perovskite SrTiO3/CaTiO3 (110) superlattice, 3 and 1 cation planes in turn, stress-free, space group Pnc2, pseudocubic axes a ≤ b by PBEsol on r2SCAN+rVV10 geometries (remark: not checked against measurements) -> mean Born effective charge of Sr along a 2.52 e, mean Born effective charge of Sr along b 2.52 e, mean Born effective charge of Sr along c 2.58 e, mean Born effective charge of Ca along a 2.53 e, mean Born effective charge of Ca along b 2.53 e, mean Born effective charge of Ca along c 2.56 e
manganese-doped silicon (Fd-3m) with a substitutional dopant concentration of 7.7×10²⁰ cm⁻³ (1.56 at.%), periodic array of neutral dopants, at the undoped r2SCAN lattice, site symmetry -43m, no spin-orbit coupling by DFT (r2SCAN) (remark: not checked against measurements) -> calculated band gap of the undoped host 0.779 eV
interstitial Cl in amorphous Ga-Zn oxide (Ga:Zn = 5:1), charge -1, as a chloride ion, with Cl bonded to Zn at 2.24 Å, Zn at 2.45 Å by DFT (r2SCAN) (remark: a learned potential made the glass) -> highest harmonic wavenumber of the defect's atoms, with the host held 270 cm-1, Bader charge of that Cl -0.64 e
RhSi [Pnma], Sn diffusion by exchange with a vacancy, on Si's site, paired with a vacancy of Si, axes b < a < c by RPBE on r2SCAN geometries (remark: not checked against measurements) -> solute-vacancy binding energy (positive if they attract) 0.32 eV
hydroxylated α-cristobalite SiO2(101) (single silanols, 4.9 OH/nm²), band of the Si-O stretch of O bonded to Mg and Si (the lower in wavenumber of 2 such; one mode per cell) at the reacting site before the step Mg-O-H* + HfCl4 → Mg-O-HfCl3* + HCl (earlier: MgCp2 binds at O-H and loses Cp as CpH, then H2O replaces the grafted group's Cp with OH, releasing CpH), 1.6 nm² cell by DFT (PBEsol) (remark: not checked against measurements; other bonds also changed, which the equation doesn't show; rough, from few k-points) -> infrared intensity (per cell, summed over both in-plane directions) 340 km/mol
β-Si3N4(0001) with 6.0 NH2 and 6.0 NH per nm², Hf atom (in a molecule with no bond to the surface; bonded to 2 Cl and 10 C) of intact adsorbed HfCp2Cl2, coverage 0.67 per nm² by r2SCAN ΔSCF on r2SCAN+rVV10 geometries (remark: not checked against measurements; less sure for a transition metal in a compound) -> core-level Hf 4f7/2 binding-energy shift (relative to Hf bonded to 2 Cl and 10 C in gaseous HfCp2Cl2) -1.14 eV, initial-state part of the Hf 4f7/2 shift (relative to Hf bonded to 2 Cl and 10 C in gaseous HfCp2Cl2) -0.40 eV, final-state (screening) part of the Hf 4f7/2 shift (relative to Hf bonded to 2 Cl and 10 C in gaseous HfCp2Cl2) -0.74 eV
aqueous-phase complex formation equilibrium [V(H2O)6]³⁺ + C2H4NO2⁻ ⇄ [V(C2H5NO2)(OH)(H2O)4]²⁺ + H2O, ligand, in any protonation state: glycinate by r2SCAN-D4/SMD//B3LYP-D4 with no outer waters (remark: the same calculation in ωB97M-V/SMD missed its lab check; the method's mean absolute error on like measurements is 10.1 log units) -> log10 of the binding constant at 25 °C 26.0
tetragonal P4mm PbTiO3(001) ferroelectric capacitor with Pt(001) electrodes under short-circuit boundary conditions, 17 cation planes thick, ending in PbO, fcc Pt strained to fit the film, abrupt single-domain model, with Ba in place of all the outermost cations at its top interface, polarized away from the top interface by LDA on r2SCAN+rVV10 geometries (remark: the same calculation in HSE06 missed its lab check) -> electron barrier (interface that the polarization points away from) 1.21 eV, electron barrier (interface that the polarization points toward) 0.69 eV, hole barrier (interface that the polarization points away from) 0.42 eV, hole barrier (interface that the polarization points toward) 0.94 eV
amorphous multicomponent oxide with In, Ga and Zn cations in a mole ratio of 1:1:2, O atom (bonded to 1 Ga and 3 Zn; 2.78 Å from the defect) at interstitial H (charge -1; as H on metal; nearest metals Zn at 1.8 Å, Zn at 1.8 Å, Zn at 2.5 Å, Zn at 2.7 Å and In at 3.0 Å) by HSE06 on r2SCAN geometries (remark: such values missed their lab check; a learned potential made the glass; usually not the lowest form at this charge) -> quadrupole coupling C_Q of ¹⁷O -2.86 MHz
surface-hydroxylated α-Al2O3(0001) with bridge-bonded OH at an areal density of 15.3 nm⁻², band of the Al-O stretch of OH bonded to two Al (the higher in wavenumber of 2 such; 3 modes per cell) at the reacting site after the step O-H* + Hf(MeCp)2Me(OMe) → O-Hf(MeCp)2(OMe)* + CH4, 1.4 nm² cell by r2SCAN+rVV10 (remark: the product may have lower forms) -> mean length of the stretching bonds 1.791 Å, Cartesian force constant between the bond's two atoms (along the bond) 12.5 eV/Å², share of the named motion in the band 51 %
MoCl(ad) → Mo(ad) + Cl(ad) on the Si-terminated Mo3Si(110) slab pre-dosed with 5.9 O per nm², 1.35 nm² cell by RPBE//rev-vdW-DF2 (remark: this method puts whole depositions too far uphill; the layer rearranges into a higher form than its reference, and a lower one may exist) -> reaction energy (each species adsorbed separately) 0.77 eV
Ti2N [P42/mnm], substitutional Pd impurity at the N site by DFT (r2SCAN) (remark: not checked against measurements) -> solution energy (against bulk Pd and N2) 7.31 eV
amorphous gallium-zinc oxide (1:2 Ga:Zn), O atom (bonded to 1 Ga and 3 Zn; to 1 Ga and 2 Zn without the defect; 3.42 Å from the defect) at an O vacancy (charge +2; the missing O was bonded to 1 Ga and 2 Zn; nearest metals Zn at 1.7 Å, Ga at 2.6 Å, Zn at 3.1 Å, Zn at 3.2 Å and Ga at 3.3 Å) by DFT (r2SCAN) (remark: such values missed their lab check; a learned potential made the glass; the sign means little, as η is near 1) -> quadrupole coupling C_Q of ¹⁷O -3.38 MHz, field-gradient asymmetry η 1
polar orthorhombic (Pca21) HfO2 with Nd on 6.25% of the cation sites and compensating vacancies on 1.56% of the O sites, (001) film at -2% biaxial strain, one quasi-random Hf30Nd2O63 cell, uniform polarization reversal with oxygen crossing the cation planes, through Pbcm by DFT (r2SCAN) (remark: the same calculation in r2SCAN+rVV10 missed its lab check; real films switch at far lower fields) -> intrinsic coercive field from the path's steepest slope (forward) 19.3 MV/cm, intrinsic coercive field from the path's steepest slope (backward) 18.4 MV/cm
Ru [P63/mmc], magnesium atoms randomly occupying ruthenium lattice sites, 6.2 per 100 lattice sites by DFT (PBEsol) -> typical distance from Mg to the nearest Mg 3.56 Å, typical distance from Mg to the nearest Ru 2.66 Å, typical distance from Ru to the nearest Ru 2.59 Å
TaB2 [P6/mmm], vanadium interstitial migration by DFT (r2SCAN) (remark: not checked against measurements; the ideal crystal is unstable in this method) -> migration barrier (within the (001) plane) 2.22 eV, migration barrier (in all three dimensions) 2.42 eV, solution energy at the highest saddle (against bulk V) 9.91 eV, energy of the true interstitial above the lowest form, where it takes a host atom's site 1.65 eV, migration barrier as a true interstitial, never resting on a host atom's site 0.57 eV
TiN(111) with a complete NH monolayer at the would-be N positions, surface N atom (bonded to 3 Ti, and to Zn of the adsorbate; level with the adsorbate-free surface's top heavy atom) beside the adsorbed product of the step N-H* + ZnEt2 → N-ZnEt* + C2H6, coverage 1.08 per nm² by PBEsol ΔSCF on r2SCAN+rVV10 geometries (remark: its lab check passed, but had no case like this; an idealized termination; the product may have lower forms) -> core-level N 1s binding energy (from the Fermi level, calibrated to one measured line) 396.27 eV, core-level N 1s binding-energy shift (relative to the substrate's own line) -1.17 eV
Mn5 cluster on defective freestanding 1L-MoS2, with 1 of every 16 top-face S atoms missing, lowest form found, unreacted with the surface by DFT (PBEsol) (remark: the same calculation in r2SCAN+rVV10 missed its lab check; each separated part has a vacancy of its own; rests on an intact structure that is metastable against reacting with the surface) -> binding energy per atom against isolated adatoms (positive if bound) -0.74 eV, energy to detach one atom as an isolated adatom -0.79 eV, energy to split into adsorbed clusters of 3 and 2 atoms 0.62 eV
aqueous conversion of [RuO2(C2H3O2)(OH)(H2O)] (trigonal bipyramidal, triplet, ligand bound by 1 carboxyl O) to [RuO2(C2H3O2)(OH)(H2O)] (trigonal bipyramidal, singlet, ligand bound by 1 carboxyl O), ligand, in any protonation state: acetate by ωB97M-V/SMD//B3LYP-D4 with no outer waters (remark: not checked against measurements) -> standard Gibbs energy change at 25 °C -6.6 kJ/mol
Ni3Si [Pm-3m], Re diffusion by exchange with a vacancy, on Ni's site, paired with a vacancy of Ni by optB86b-vdW on r2SCAN geometries (remark: not checked against measurements) -> solute-vacancy binding energy (positive if they attract) 0.18 eV
SiO2 film on Si3N4, Si atom (bonded to 3 N at 1.79 to 2.07 Å; 3.5 Å from the defect's centre; 6.2 Å into the amorphous Si3N4 from the other interface) at an N vacancy (charge -3; 4.6 Å into the amorphous Si3N4 from the interface) in a stack by r2SCAN ΔSCF on HSE06 geometries (remark: atoms' shifts narrowly missed their lab check; one small model of the interface; atoms move off their sites; the frozen core made Si's shifts 12% too large in test molecules; not converged with the cell's size) -> core-level Si 2p binding-energy shift (relative to the mean line inside the amorphous Si3N4 without the defect) -3.24 eV
interstitial Ag impurity in hydrogenated silicon nitride dielectric (amorphous SiN:H, [H] = 20 at.%), charge 0, mean over cells by r2SCAN+rVV10 on r2SCAN geometries (remark: not checked against measurements; the glass is a bond-switching model; charge or spin leaves the guest in some cells; the glass settles at the lowest site, which raises the barrier) -> barrier to migrate 10 Å from its lowest site 1.80 eV
6-coordinate surface site on α-AlF3(01-12), reaction Al(CH3CN)* + CH3CN(g) → Al(CH3CN)2* at a top Al atom (originally bonded to 6 F), 1.92 nm² cell by ωB97M-V//r2SCAN+rVV10 (remark: not checked against measurements; a state may be metastable) -> reaction energy of the ligand's uptake 0.28 eV
gaseous WO2Br, name: bromodioxotungsten by G0W0@ωB97X-D3(BJ)//ωB97X-D3(BJ) (remark: not checked against measurements) -> binding energy of occupied level 1 (counted from the highest, with levels of like energy grouped) 9.9 eV, binding energy of occupied level 2 (counted from the highest, with levels of like energy grouped) 11.7 eV, binding energy of occupied level 3 (counted from the highest, with levels of like energy grouped) 12.0 eV, binding energy of occupied level 4 (counted from the highest, with levels of like energy grouped) 12.0 eV, binding energy of occupied level 5 (counted from the highest, with levels of like energy grouped) 12.4 eV, binding energy of occupied level 6 (counted from the highest, with levels of like energy grouped) 12.6 eV
TaSi2 [P6222], Sn interstitial migration by optB86b-vdW on r2SCAN geometries (remark: not checked against measurements) -> migration barrier (along [001]) 2.22 eV, upper bound on the migration barrier (in all three dimensions) 2.62 eV, solution energy at the highest saddle (against bulk Sn) 7.68 eV
ordered In0.5Al0.5P [P-4m2], substitutional Sc impurity at the Al site, with the pure elements as reservoirs by hybrid DFT (HSE06) (remark: a hybrid suits this metal reservoir poorly; not checked against measurements) -> formation energy with Fermi level in mid gap -0.62 eV, most stable charge with Fermi level in mid gap 0.00 e, formation energy with Fermi level at valence band top (charge 0) -0.62 eV
monoclinic (P21/c) HfO2 with Y on 12.5% of the cation sites and Mo on 6.25% of the cation sites, stress-free, one quasi-random Hf26Y4Mo2O64 cell by DFT (PBEsol) (remark: not checked against measurements) -> energy relative to the polar Pca21 phase -46.8 meV per formula unit
Re-for-Ta substitution in amorphous Ta50N32O18, mean over sites by RPBE on r2SCAN geometries (remark: not checked against measurements; a learned potential made the glass; sites were chosen for an easy hop of the host's atom) -> barrier to hop into a neighbouring Ta vacancy 1.97 eV
rutile TiO2, substitutional Os impurity at the Ti site, net spin 1 μB at charge -1 and 0 μB at charge -2 by hybrid DFT (HSE06) (remark: the spin is unsure; depends on the cell's size) -> mass-weighted displacement ΔQ between the charge states (-1/-2) 3.23 amu^½ Å, largest displacement of an atom between the charge states (-1/-2) 0.16 Å
Cl-doped Ru(0001)/bcc Ta(110) coincidence interface, substituting on the most open Ru site, one solute atom per 0.76 nm², matched at 6:5 surface cells, rotated by 19.5°, Ta strained by 0.2% and -1.8% by DFT (r2SCAN) (remark: not checked against measurements; an idealized interface, with no sites tried inside the Ta) -> segregation energy from a substitutional site in bulk Ru (negative if bound) -1.58 eV
[Cu(C5H7O2)2]- (solvent: water), distorted trigonal planar, singlet, ligand bound by 1 C and 2 carbonyl O; ligand, in any protonation state: acetylacetonate by B3LYP-D4/C-PCM with no outer waters -> bond length from Cu to the ligand's carbonyl O 2.019 Å, bond length from Cu to the ligand's C 2.039 Å
intermediate in the aqueous oxidation of the Al-P bond of AlCl2(H2O)-PH2 (a cluster model of AlP) by Br2, 3 further explicit waters, etchant at 1 mol/L, multistep oxidation; at this point: with the bond whole and no new group other than water on the metal after the oxidant has split by ωB97M-V/SMD//B3LYP-D4 -> Al-P Wiberg bond order (bond to the leaving group) 0.42, intrinsic atomic orbital charge on the central Al 1.12 e, intrinsic atomic orbital charge on the leaving P 0.38 e